Computed values

Compound	Symmetry	System	Method	Result
rock-salt ZrN	-	Ge in dilute solid solution	r2SCAN	heat of solution of Ge 2.52 eV; heat of solution of Ge at saturation 2.96 eV; change of volume by one atom of Ge 15.7 Å³
InGaAsP	R3m	-	HSE06	calculated band gap 0.71 eV